DFT results

| crystal | symmetry | theory | absorption threshold for vertical transitions at α = 1 μm⁻¹ [eV] | calculated absorption onset energy minus bandgap [eV] | absorption threshold for vertical transitions at α = 10 μm⁻¹ [eV] | direct contribution to the absorption coefficient at 589 nm [per μm] | ideal solar cell efficiency for a 0.5 μm thick absorber with direct absorption only [%] |
|---|---|---|---|---|---|---|---|
| LaCmCl6 | #174 | r2SCAN+rVV10 shifted to the HSE06 gap | 5.69 | 0.06 | 5.75 | 0.00 | 0.0 |
| K2B12F12 | C2/c | r2SCAN shifted to the HSE06 gap | 6.82 | 2.86 | 7.96 | 0.00 | 0.0 |
| AlCl4 | P-1 | r2SCAN+rVV10 shifted to the HSE06 gap | 5.44 | 0.94 | 5.51 | 0.00 | 0.0 |
| YRb2CsF6 | #12 | r2SCAN shifted to the HSE06 gap | 8.24 | 0.25 | 9.39 | 0.00 | 0.0 |
| CuBSe2 | #33 | r2SCAN shifted to the HSE06 gap | 3.23 | 0.63 | 3.49 | 0.00 | 2.4 |
| Na2BeGeO4 | P21/c | r2SCAN shifted to the HSE06 gap | 5.79 | 0.05 | 6.54 | 0.00 | 0.0 |
| C4H14Br2N2O | C2/c | r2SCAN+rVV10 shifted to the HSE06 gap | 6.09 | 0.05 | 6.43 | 0.00 | 0.0 |
| NaBO4H4 | #19 | r2SCAN shifted to the HSE06 gap | 7.44 | 0.23 | 8.26 | 0.00 | 0.0 |
| MoCd2KF8 | #10 | r2SCAN+U shifted to the HSE06 gap | 4.14 | 1.28 | 6.56 | 0.00 | 0.5 |
| RbYTe2O8 | C2/c | r2SCAN shifted to the HSE06 gap | 4.08 | 0.18 | 4.78 | 0.00 | 0.0 |
| C5H5CuN4 | #29 | r2SCAN+rVV10 shifted to the HSE06 gap | 3.07 | 0.05 | 3.16 | 0.00 | 3.7 |
| MnPbCl4 | #141 | r2SCAN+U+rVV10 shifted to the HSE06 gap | 4.73 | 0.33 | 4.93 | 0.00 | 0.0 |
| SrK2Br4 | #55 | r2SCAN+rVV10 shifted to the HSE06 gap | 5.67 | 0.09 | 6.58 | 0.00 | 0.0 |
| C19H16ClNO2 | #2 | r2SCAN+rVV10 shifted to the HSE06 gap | 3.78 | 0.04 | 3.86 | 0.00 | 0.3 |
| FeOF | #62 | r2SCAN+U shifted to the HSE06 gap | 4.10 | 0.13 | 4.16 | 0.00 | 0.0 |
| Nb2CdRa3O9 | #164 | r2SCAN shifted to the HSE06 gap | 4.65 | 0.17 | 4.81 | 0.00 | 0.0 |
| C4H10Co2Cs2O12P4 | #14 | r2SCAN+rVV10 shifted to the HSE06 gap | 5.34 | 0.02 | 6.99 | 0.00 | 0.0 |
| MnCd3Cl8 | #166 | r2SCAN+U+rVV10 shifted to the HSE06 gap | 5.29 | 0.98 | 5.97 | 0.00 | 0.0 |
| PuScCl6 | #12 | r2SCAN+rVV10 shifted to the HSE06 gap | 3.83 | 0.28 | 5.36 | 0.00 | 0.3 |
| CuLaCsCl5 | #15 | r2SCAN+rVV10 shifted to the HSE06 gap | 3.91 | 0.02 | 4.05 | 0.00 | 0.1 |
| NiCoTe2O6 | #5 | r2SCAN+U shifted to the HSE06 gap | 4.21 | 0.52 | 4.52 | 0.00 | 0.0 |
| Cs(H2SeO3)(HSeO3) | P1 | r2SCAN shifted to the HSE06 gap | 5.77 | 0.05 | 6.17 | 0.00 | 0.0 |
| CuRe2O8·4H2O | #2 | r2SCAN+rVV10 shifted to the HSE06 gap | 6.19 | 1.43 | 6.26 | 0.00 | 0.0 |
| AcBrF2 | #63 | r2SCAN shifted to the HSE06 gap | 6.33 | 0.23 | 6.93 | 0.00 | 0.0 |